HISS run on SnSi7 [Amm2] finished: computed direct band gap = 1.086 eV
PET-OMat-S (machine-learned potential) run on SrPtAl₂ [R-3m] finished: E_f = -0.73 eV atom⁻¹
TASK run on wurtzite AlN, -3.6% biaxial strain in the (10-10) plane, other dimensions held finished: computed direct band gap = 6.423 eV; vs observed: unstrained AlN (2H, P63mc): band gap 6.2 eV (300 K)
GGA-PBEsol run on ScZr₃ [Pmm2] (remark: without LO-TO splitting) finished: ω_max(Γ) = 206 cm^-1
optPBE-vdW run on SrCuPtSn₂ [I-4m2] finished: cell volume per atom = 24.2 A^3/atom
PET-MAD-S 1.6 (machine-learned potential) run on Hg4ZnS2Te3 [R3m] finished: C44 = 12.41 GPa, isotropic Poisson ratio (VRH) = 0.349, longitudinal wave velocity of the polycrystalline aggregate = 2.962 km s⁻¹, transverse wave speed c_T in a polycrystalline solid = 1.425 km s⁻¹, Debye temperature derived from elastic moduli = 153.2 K
r²SCAN run on Sc₂CoIn [P4/mmm], -1% biaxial strain in the (100) plane (remark: without LO-TO splitting) finished: ω_max(Γ) = 270 cm^-1
r²SCAN run on LuCuGa [P6₃/mmc] finished: DOS within ~0.2 eV of E_F = 0.451 states/eV per atom
mTASK run on SnWMoSe₆ [Cm] finished: computed E_gap = 0.34 eV
HSE12s run on 15R-ZnS [R3m], +1.2% uniaxial strain along [11-20] finished: computed direct band gap = 3.555 eV; vs observed: unstrained ZnS (zincblende, F-43m): band gap 3.8 eV (direct)
GGA-PBEsol run on Cd₂GeSiAs₄ [I-42m] finished: compression modulus = 62 GPa
HSE run on SrMg₂Zn₂ [I4/mmm] finished: DOS within ~0.2 eV of E_F = 0.496 states/eV per atom
r²SCAN run on MgNb₂Ni₃ [P4/mmm] finished: lowest zone-centre optic mode frequency (negative when imaginary) = 97.46 cm^-1
MS-PBEl run on W₂GaC [P6₃/mmc], at 6 GPa finished: cell volume per atom = 12.8 A^3/atom
GGA-PBEsol run on Sr₆Bi₃IBr₂ [C2/m] finished: E_f = -1.39 eV atom⁻¹
MS-B86bl run on GaSbO4 [F-43m] finished: cell volume per atom = 25.4 A^3/atom